ZnTe, substitutional Si on the Zn site (Si_Zn), charge-neutral defect, Si relaxed from the lattice site to an interstitial-like position next to a vacancy; GGA-PBEsol; on-site force constant of Si along the softest direction 3.6 eV/Å²; intermediate principal value of the onsite force-constant tensor Φii of the silicon atom 6.0 eV/Å²; largest eigenvalue of the on-site force-constant matrix of Si 6.0 eV/Å²